Computed values

gamma-cuprous bromide [F4̄3m] | r²SCAN+D4 | magnetic moment per atom: 0.00 μB per atom
Zr2O2SeS [P4mm] | r2SCAN meta-GGA | magnetic moment per atom: 0.00 μB per atom